1. Co3V3S8 (space group R-3m): DFT-r2SCAN density 4.13 g/cm³, energy above competing phases 45 meV/atom, cohesive energy 4.58 eV/atom
2. Li2MgSiO4 (lithium magnesium orthosilicate) (space group I-42m): DFT-PBEsol density 2.68 g/cm³